Calculated properties

formula & space group & system & method & remark & work function [eV] & measured \\
\hline
Ba2BiSb2 & Immm & (001) surface, 10.0 Å film & DFT (PBE) & - & 1.5 & - \\
Ti2SeS & P-6m2 & (11-20) surface, 8.2 Å film & DFT (PBEsol) & - & 3.8 & - \\
Fe1 Mn1 & Pm$\bar{3}$m, #221 & (110) slab, thickness t = 5.8 Å & DFT-LDA & doubtful & 5.3 & - \\
Ba1 Cl1 P1 Sn1 & R3m, #160 & sheet, thickness of 4 layers & LAK & doubtful & 3.3 & - \\
Mo1 N2 Ta1 & - & (10-10) film, thickness: approx. 8 Å & DFT (PBE) & - & 4.4 & - \\
Cu1 O1 & P4$_2$/mmc, #131 & (101) slab, thickness t = 10.2 Å & rev-vdW-DF2 & - & 5.6 & Cu1 O1 (tenorite, C2/c): work function = 5.3 eV \\
hcp Pd & P6$_3$/mmc, #194 & (10$\bar{1}$0) slab, thickness t = 4.8 Å & DFT (PBE) & - & 5.2 & Pd (fcc, Fm-3m): work function = 5.12 eV \\
Bi1 La2 O2 & I4/mmm, #139 & (100) slab, thickness t = 8.2 Å & RPBE+D3 & - & 2.7 & - \\
Ni1 Pd1 Si2 & Pmc2$_1$, #26 & (010) slab, thickness t = 5.8 Å & DFT (PBEsol) & - & 4.4 & - \\
C1 Ge4 Si3 & P3m1, #156 & (11$\bar{2}$0) slab, thickness t = 7.5 Å & DFT (PBEsol) & - & 4.6 & - \\
Bi1 In2 Sb1 & P2$_1$/m, #11 & (010) slab, thickness t = 7.2 Å & DFT-LDA & - & 4.3 & - \\
Pt1 Ru2 & Immm, #71 & (001) slab, thickness t = 4.1 Å & DFT (PBE) & - & 4.2 & - \\
Co1 O1 S1 & P3m1, #156 & sheet, 1L nanosheet & rev-vdW-DF2 & doubtful & 5.4 & - \\
Nb1 O4 Ti1 & Cmmm, #65 & (100) slab, thickness t = 9.9 Å & optB86b-vdW+U & - & 4.9 & - \\
C40 NbSi$_2$ & P6$_2$22, #180 & (0001) slab, thickness t = 6.6 Å & DFT (PBE) & - & 4.1 & NbSi2 (P6222): work function = 4.2 eV \\
Hf & Fm-3m & (110) surface, 18.7 Å film & DFT (PBEsol) & - & 3.4 & Hf (P63/mmc): work function = 3.9 eV (commercially pure, 0.2-3% Zr) \\
HfZrS2Te2 & - & neutral Te vacancy (next to 1 Hf and 2 Zr) in a sheet, 36-atom cell & DFT (PBEsol) & doubtful & 4.6 & - \\
PdTaNbS6 & - & sheet & r2SCAN meta-GGA & - & 5.6 & - \\
Ge1 Ni1 Pd1 & Amm2, #38 & (010) slab, thickness t = 5.5 Å & DFT (PBE) & - & 4.6 & - \\
CoAgSn2 & Pmn21 & (010) surface, 13.8 Å film & WC & - & 4.4 & - \\
O3-NaCoO$_2$ & R$\bar{3}$m, #166 & (11$\bar{2}$0) slab, thickness t = 4.4 Å & DFT (PBE) & - & 3.5 & - \\
C4 Hf2 Mo1 Zr1 & C2/m, #12 & (010) slab, thickness t = 4.9 Å & DFT (PBE) & - & 3.7 & - \\
NiAs-type CrSb & P6$_3$/mmc, #194 & (10$\bar{1}$0) slab, thickness t = 3.5 Å & r2SCAN meta-GGA & doubtful & 4.8 & - \\
B1 GeC & - & (001) slab, thickness t = 6.5 Å & DFT-LDA & - & 5.0 & - \\
Al2 Ni1 & Immm, #71 & (001) slab, thickness t = 4.0 Å & DFT (PBE) & - & 4.1 & - \\
Mn1 Sb1 & P6$_3$/mmc, #194 & (10$\bar{1}$0) slab, thickness t = 3.4 Å & DFT (PBEsol) & - & 4.6 & - \\
ω-Zr & - & (0001) slab, thickness t = 11.4 Å & DFT (PBEsol) & - & 3.4 & Zr (P63/mmc): work function = 4.2 eV \\
B20 MnSi & - & (001) slab, thickness t = 4.5 Å & DFT (PBEsol) & - & 4.5 & - \\
C1 N2 Zr3 & Immm, #71 & (010) slab, thickness t = 4.6 Å & DFT-LDA & - & 2.6 & - \\
N1 Ta1 & - & (10-10) film, thickness: approx. 8 Å & DFT (PBEsol) & - & 4.0 & - \\
MgSc2Al & - & (110) film, about 7 Å thick, with Ag for the outermost Mg & DFT (PBEsol) & - & 3.8 & - \\
Hf1 S2 Se2 Sn1 & P2/m, #10 & sheet, 1L nanosheet & MS2 & - & 6.1 & - \\